First-principles data

TaW2Mo2 in Fmm2, (010) surface, 6.8 Å film by PBE => mean NN distance 2.713 Å, slab thickness between the outermost nuclei 4.716 Å, minimum distance between any two atoms 2.682 Å